DFT results

* clean Mo(211), recoil ejection of Mo from the surface, 7.444 eV of kinetic energy imparted along the outward normal to the outermost Mo, bound to the surface by 8 Mo–Mo bonds, 0.97 nm² supercell at 0 K, one MD run: r²SCAN molecular dynamics force pulling the Mo back (at 14.89 fs) 3.93 eV/Å, force pulling the Mo back (at 28.43 fs) 3.00 eV/Å, force pulling the Mo back (at 47.36 fs) 2.11 eV/Å, force pulling the Mo back (at 69.83 fs) 1.71 eV/Å, force pulling the Mo back (at 92.15 fs) 1.33 eV/Å, force pulling the Mo back (at 124.73 fs) 0.89 eV/Å